Computed values

crystal	space group	method	remark	highest-frequency Γ mode without LO–TO splitting [cm^-1]
zinc-blende NbN	F-43m	DFT (PBEsol)	without LO-TO splitting	440